[PBEsol] tetragonal AuNiTi2 (space group P4mm), nickel-site manganese (Mn(Ni)), 1 of 8 replaced: density of states within about 0.4 eV of the Fermi energy = 0.877 states/eV per atom, DOS spin polarization near EF = -5.76 %, total spin magnetic moment of the cell = 3.867 μB, largest local spin magnetic moment μ_spin = 3.013 μB
[PBEsol] Au5In (space group R32): density of states within about 0.4 eV of the Fermi energy = 0.307 states/eV per atom
[HISS] TiNiSb (space group F-43m), (110) surface, 6.2 Å film: work function Φ = 4.3 eV
[PBEsol] Sn3Te2S4, 2D sheet: formation energy per atom = -0.3 eV/atom
[SOGGA] tetragonal ordered Sn0.0625Si0.4375Ge0.5 (space group P-4m2), silicon-site lead (Pb(Si)) (site 3 of 4), 1 of 14 replaced (remark: doubtful: it includes the strain energy of another functional's geometry): ΔE_sub = 1.0 eV
[r2SCAN] trigonal VTa5C3 (space group P3m1), neutral vanadium vacancy (Vac(V)), simulation box of 36 atoms: average outward displacement of the defect's nearest neighbors = 0.081 Å, maximum host-atom displacement Δr_max = 0.105 Å
[SevenNet-l3i5 (machine-learned potential)] Hf5Te8 (space group C2/m), neutral Hf vacancy (site 1 of 3), 26-atom cell, Hf-rich: defect formation enthalpy ΔHf = 0.6 eV
[LDA] RaSb2O6 (space group P-31m), Sn substituting for Sb, 1 in 12: total spin magnetic moment of the cell = 1.003 μB, largest local spin magnetic moment μ_spin = 0.087 μB
[HSE06] tetragonal NiGe (space group P4/nmm), nickel-site platinum (Pt(Ni)), 1 of 16 replaced: ΔE_sub = -0.4 eV
[LDA] tetragonal Zn2Fe (space group I4/mmm): density of states within about 0.2 eV of the Fermi energy = 0.404 states/eV per atom, mean carrier speed at the Fermi energy = 5.559 10⁵ m/s, DOS spin polarization near EF = -16.44 %, largest local spin magnetic moment μ_spin = 2.448 μB
[SCAN+rVV10] La2Pd5P2 (space group P4/mmm), neutral C interstitial, 36-atom cell, from the pure elements (remark: doubtful: it includes the strain energy of another functional's geometry): defect formation enthalpy ΔHf = 1.4 eV
[GAM] NiTa2O6 (space group P42/mnm), Sb substituting for Ta, 1 in 8: calculated largest gap near EF = 0.742 eV, calculated energy of the lowest unoccupied state relative to the highest occupied state = 0.742 eV
[HLE16] Cd4HgZnTe6 (space group R3), Bi substituting for Te (next to 4 Cd), 1 in 12 (remark: doubtful): total spin magnetic moment of the cell = 1 μB
[LDA] TaNbN (space group P21/m): density of states within about 0.2 eV of the Fermi energy = 0.418 states/eV per atom
[vdW-DF-cx] orthorhombic ordered Hf0.5Ti0.5Se2 (space group Imma), (110) surface plane, 5.2-Å-thick slab (remark: doubtful: it includes the strain energy of another functional's geometry): surface energy γ = 0.6 J m-2
[PBEsol] tetragonal Al2GaLa5 (space group I4/mcm), neutral gallium vacancy (V(Ga)), 32-atom simulation cell, with respect to the elemental phases: defect formation enthalpy ΔHf = 1.7 eV
[PBEsol+SOC] tetragonal Rh2TaMg (space group P4/mmm): V/N = 15 Å^3/atom
[PBEsol] monoclinic Bi3Cs3S3TeSe2 (space group Cm): isotropic shear modulus μ (Hill approximation) = 19.08 GPa, Hill Young's modulus EH = 48.52 GPa, highest phonon frequency at q = 0 for the cell used in the calculation = 215.9 cm-1, mixing enthalpy with respect to R3m CsBiSTe and R3m CsBiSSe = 6.640 meV/atom, isotropic Poisson ratio (VRH) = 0.272, isotropic aggregate VP = 3.178 km/s
[r2SCAN] orthorhombic ordered Cd0.2Hg0.8Te (space group Imm2), (100) surface plane, 9.2-Å-thick slab (remark: doubtful: the cells may differ in a second way, such as a distortion that only some of them made, so their differences needn't come from the stated change): conduction band minimum below the vacuum level = 4.1 eV
[PBEsol] tetragonal IrHfCa (space group P4/nmm), hafnium-site niobium (Nb(Hf)), 1 of 8 replaced: ΔE_sub = 0.8 eV
[r2SCAN+SOC] orthorhombic SnO (space group Pca21), 2D sheet, 1 layer thick: ionisation energy = 5.6 eV [experimental value: SnO (P4/nmm): ionisation energy 4.65 eV (film, p-type, measured in air, photoelectron spectroscopy in air)]
[r2SCAN+rVV10] triclinic NiAgSO4F (space group P-1), neutral fluorine vacancy (V(F)), 32-atom simulation cell, with respect to the elemental phases: defect formation enthalpy ΔHf = 5.0 eV
[HISS] orange HgI2 (space group I41/amd): calculated minimum direct band gap = 2.592 eV, direction-averaged hole mass mh (harmonic mean) = 0.632 m_0 [experimental value: HgI2 (phase not stated): hole mass 1.03 m_e (single crystal, in the basal plane, 1.2 K, cyclotron resonance); HgI2 (tetragonal (red), P42/nmc): band gap 2.1 eV (single crystal)]
[r2SCAN+SOC] tetragonal ordered Ta0.8Nb0.2Ir (space group P4/mmm), (101) surface plane, 11.3-Å-thick slab: density of states within about 0.2 eV of the Fermi energy = 0.707 states/eV per atom
[r2SCAN] Sc2CoNiGa10 (space group P4/mmm), neutral Ga vacancy (next to 7 Ga, 2 Ni and 2 Sc), 28-atom cell: density of states within about 0.4 eV of the Fermi energy = 0.310 states/eV per atom
[PBEsol+DMFT] hexagonal V2NAs (space group P63/mmc), (11-20) surface plane, 4.6-Å-thick slab: maximum long-time d-shell magnetic moment in the paramagnetic phase = 0.510 μB, largest instantaneous d-shell magnetic moment = 1.872 μB, quasiparticle mass enhancement = 1.429
[LDA] rhombohedral CoSe (space group R-3m), 2D sheet, 4-layer stack: cleaving energy = 0.2 J m-2
[PBEsol] orthorhombic Hf4SiC2 (space group Cmcm): formation energy per atom = -0.9 eV/atom
[r2SCAN] Zr6C2O (space group Pnnm), (010) surface, 8.5 Å film: work function Φ = 3.0 eV
[HSE06] rhombohedral W4C3 (space group R-3m): density of states within about 0.4 eV of the Fermi energy = 0.388 states/eV per atom
[HSE06] In4P3As (space group P-4m2), neutral In vacancy (next to 4 P), 32-atom cell (remark: doubtful: the moment doesn't fit the electron count, so bands are partly filled on this k-mesh): calculated largest gap near EF = 0.606 eV, calculated energy of the lowest unoccupied state relative to the highest occupied state = 0.000 eV, total spin magnetic moment of the cell = 0.750 μB, largest local spin magnetic moment μ_spin = 0.123 μB
[r2SCAN] orthorhombic SnZnO3 (space group Pnc2), (010) surface plane, 11.7-Å-thick slab: conduction band minimum below the vacuum level = 4.7 eV